{"compound": "Zn₂SiO₄(213̄1) covered by Sr(0001)", "method": "r2SCAN+rVV10", "remark": "this method failed a lab check: work of separation", "work of separation per unit area [J/m²]": 2.67}